SiCl/NiSi(010) adlayer (Ni/Si-terminated substrate, axes b < a < c), cell cross-section 1.16 nm^2; optB88-vdW//rev-vdW-DF2 (remark: not checked against measurements; the surface itself rearranges); adlayer formation energy per adsorbate at 10.4 nm⁻², from SiH<sub>4</sub>(g), HCl(g) and H<sub>2</sub>(g) -1.25 eV
amorphous In-Ga-Zn oxide (In:Ga:Zn = 2:3:1), In atom (neighbours O at 2.04, 2.06, 2.06, 2.13 and 2.64 Å; nearest metal Zn at 2.81 Å; 4.97 Å from the defect) at an O vacancy (charge +1; the missing O was bonded to 2 In and 1 Ga; nearest metals Ga at 1.8 Å, In at 2.5 Å, In at 2.5 Å, Zn at 2.9 Å and Ga at 3.0 Å); DFT (r2SCAN) (remark: a learned potential made the glass; it may ionize in a larger cell; this form is never the stable one in HSE06); s-projected atomic spin population (PAW sphere) 0.010 electrons; p-orbital spin population in the atom's PAW sphere 0.005 electrons; d spin density integrated over the atom's PAW sphere 0.000 electrons
amorphous Si<sub>3</sub>N<sub>4</sub> with surface densities of 4.3 NH<sub>2</sub> and 4.3 NH per nm², reaction N-H* + MoO2Cl2 → N-MoO2Cl* + HCl at a full inhibitor layer of pivalic acid (bound by tBuCOOH + NH2* → C5H9O2* + NH3; 3.4 per nm²), less one molecule per cell,, 1.16 nm² slab cell, gas phase at 10 Pa; transition-state theory on optB88-vdW//r2SCAN+rVV10 (remark: not checked against measurements; its edge-sharing tetrahedra may be unusually reactive; one patch of a glass that a learned potential made; the slab has a lower form; with estimated vibrations); Arrhenius activation energy E<sub>a</sub> with the adsorbed state as initial state, T = 400 °C 1.44 eV; log10 k<sub>fwd</sub> (k<sub>fwd</sub> in s⁻¹, adsorbed reactant) at 400 °C 2.5; log10 of the reverse rate constant in s⁻¹ at 400 °C 11.4; log10 of the reaction probability per surface collision at 400 °C -8.3
MoF6 adsorbed on W(110), with half a layer of O in threefold hollows (2×1), coverage 0.88 per nm², intact; r2SCAN+rVV10 (remark: at best metastable, as a reacted form is lower in r2SCAN+rVV10); shortest F_ads–W_surf bond distance 2.13 Å; largest change in Mo-F bond length on adsorption 0.255 Å
AlCl3 adsorbed on hydroxylated MgO(111), with 13.1 bridging OH per nm², molecular adsorbate, areal density 1.09 nm⁻²; r2SCAN+rVV10; Bader net charge on the adsorbed molecule or its fragments 0.07 e; adsorbate-induced shift of the vacuum level 3.91 eV
amorphous phase of InGaZnO<sub>4</sub> (270 K/ps quench), O atom (bonded to 1 Ga and 2 Zn at 1.81 to 1.99 Å), defect-free quenched configuration #1; LAK on r2SCAN geometries (remark: such values missed their lab check; a learned potential made the glass); nuclear quadrupole coupling constant C_Q of ¹⁷O 4.67 MHz
monoclinic (P21/c) ZrO2 with La on 6.25% of the cation sites, Si on 3.12% of the cation sites and compensating vacancies on 1.56% of the O sites, stress-free, one quasi-random Zr29La2SiO63 cell; DFT (LDA) (remark: not checked against measurements; the monoclinic phase is strongly distorted); ΔE vs. Pca2_1 -14.4 meV per formula unit
C2(ads) on Cu(111); rev-vdW-DF2; smallest bond length between C of the adsorbate and Cu of the surface 1.93 Å; internal C-C bond length of the adsorbate 1.30 Å
the gas-phase dissociative ionization e⁻ + (CF3)2CHOH → (CF3)2COH + H⁺ + 2 e⁻, parent molecule: hexafluoroisopropanol; r2SCAN-D4//ωB97X-D3(BJ); E<sub>th</sub> (thermochemical, 0 K) 17.42 eV
gaseous AlH3(C2H4), name: (ethylene)trihydridoaluminium; PBE0-D3(BJ)//ωB97X-D3(BJ) (remark: not checked against measurements); VIE 10.21 eV; ionization energy (adiabatic, cation rearranged) 7.40 eV; adiabatic electron affinity EA_ad 0.85 eV; vertical detachment energy (VDE) of the anion 2.13 eV
gaseous MoMe5⁻, anion of: pentamethylmolybdenum; ωB97M-V//ωB97X-D3(BJ); ground state multiplicity M 3
gaseous SnBrI2, name: bromodiiodotin; PBE0-D3(BJ)//ωB97X-D3(BJ) (remark: not checked against measurements); VIE 8.43 eV; adiabatic ionization energy 7.88 eV; adiabatic electron affinity EA_ad 3.83 eV